Computed values

When the reaction Si3H8(g) + H* → Si2H5* + SiH4(g) (exchange with a surface group; the molecule's Si atom gives one of its own H atoms to the leaving group, and takes the surface's) at a surface Sn atom next to Ge on H-covered Ge(001)-2×1 (2.56 nm² cell) is calculated with r2SCAN+rVV10, the Si-Sn bond length of the newly formed bond in the product is 2.57 Å and the Si-H bond length of the newly formed bond in the product is 1.49 Å.